At the rev-vdW-DF2 level, CoNiGaHg in Pmmm (remark: doubtful: it includes the strain energy of another functional's geometry) shows an energy of mixing ΔE_mix (reference states: CoNiGa₂ and CoNiHg₂, both in space group P4/mmm) of 69.68 meV atom⁻¹.